DFT results

Zr3NbC4 (R-3m) by r2SCAN, Reuss's bound at 300 K => r2SCAN-calculated K_Reuss at 300 K 242.2 GPa
TiMn2Al5 (I4/mmm) by r2SCAN, Reuss's bound at 300 K => r2SCAN-calculated K_Reuss at 300 K 102.2 GPa